Calculated properties

Formula  Case  Method  Remark  Result
tetragonal α-cristobalite SiO2(101) slab covered by 2.4 OSi(CH3)3 and 2.4 OH per nm²  etch step (*O)Si(CH3)3 + SF4(g) → (*O)SiF(CH3)2 + CH3(SF3)(g) (SF4 replacing CH3), surface area of 1.63 nm² per cell  r2SCAN+rVV10  this method missed its lab check on barriers; a lower path may exist  forward activation barrier starting from the adsorbed reactant 2.12 eV; TS energy relative to separated reactants 1.78 eV; reverse barrier from the adsorbed products 4.32 eV; overall energy barrier, desorption included (largest energy rise from any state to any later state) 2.12 eV
Si(111), with one H on each top Si atom  reaction Si-H* + AlMe3 → Si-AlMe2* + CH4 (ligand exchange on a hydrogen-ended surface), 1.15 nm² cell  HSE06-D3(BJ)//r2SCAN+rVV10  not checked against measurements  E(TS) − E(adsorbed reactants) 1.03 eV; E_TS relative to the separated reactants 0.48 eV; reverse barrier from the adsorbed products 1.52 eV; overall activation energy (maximum energy increase from any state to any later state, including desorption) 1.03 eV